compound	symmetry	system	theory	electron affinity (EA) [eV]
monoclinic AuBaSbTe3(10-1) slab	P2_1/m	terminated by Ba over Te, from the bulk band edges	HSE06	2.4
cubic N12P6SeZn4(100) slab	I-43m	terminated by half a plane of P over 2 Zn, from the bulk band edges	HSE06	1.4
monoclinic Gd11O24Y5(001) slab	C2	terminated by GdO2 over O, 2 Y, O, GdO2, GdO3 and GdY, from the bulk band edges	HSE06	0.5
Cu10Hg3Zn2Sn5S20	C2	(001) surface, ending in S over Cu, S, Sn, S, Cu, S, Hg, S, Cu and S, from the bulk band edges	r2SCAN	6.0
cubic RuSbTa(111) slab	F-43m	terminated by Ta over Ru, from the bulk band edges	HSE06	3.1
orthorhombic K3NbS4(001) slab	Pnma	terminated by KS over 2 S, Nb and 2 K, from the bulk band edges	r2SCAN+rVV10	3.4
BaCaSn2O6	Pmn21	(100) surface, ending in O over O and 2 Sn, from the bulk band edges	r2SCAN	3.9
monoclinic bismuth arsenate (BiAsO4)	P2_1/c	(011) surface plane, terminated by O over O and BiAs, from the bulk band edges	r2SCAN	4.0
defect chalcopyrite zinc gallium telluride(001) slab	I-4	terminated by half a plane of Ga over 2 Te, from the bulk band edges	r2SCAN+rVV10	3.7
fresnoite (Ba2O8Si2Ti)	-	(100) surface plane, terminated by O over Ba, from the bulk band edges	r2SCAN	2.2
Cu2Ga2Se3S	C2	(11-1) surface, ending in GaSe2 over Cu, from the bulk band edges	HSE06	4.2
triclinic Bi14MoO24(1-11) slab	P1	terminated by BiO over Bi2O3, from the bulk band edges	r2SCAN	2.3